DFT results

HSE06 predicts that interstitial F in amorphous In-Ga-Zn oxide (In:Ga:Zn = 3:1:2) (remark: a learned potential made the glass; not checked against measurements; a lower hop is often missed; one hop doesn't show how mobile it is) has a standard deviation over sites of the lowest single-hop barrier (charge -1, F moves to another place) of 0.46 eV. r2SCAN gives an O vacancy holding one H in amorphous In-Sb oxide (In:Sb = 5:1) (remark: a learned potential made the glass; not checked against measurements; in r2SCAN it would probably ionise first at some sites) a standard deviation over sites of the lowest single-hop barrier (charge +1, from H on metal to a hydroxyl) of 0.53 eV and a standard deviation over sites of the lowest single-hop barrier (charge +1, H moves among the metals) of 0.65 eV. HSE06 (relaxed in HSE06) gives F on O's site in amorphous In-Ga-Zn oxide (In:Ga:Zn = 5:1:6) (remark: a learned potential made the glass; not checked against measurements; a lower hop is often missed; one hop doesn't show how mobile it is) a standard deviation over sites of the lowest single-hop barrier (charge +1, F moves to another place) of 0.57 eV.